DFT results

Ni4AuZn3 in Pmma, #51 | r2SCAN | L* value 79 | redness (a*) 0.00 | yellowness (b*) 8 | C*_ab 8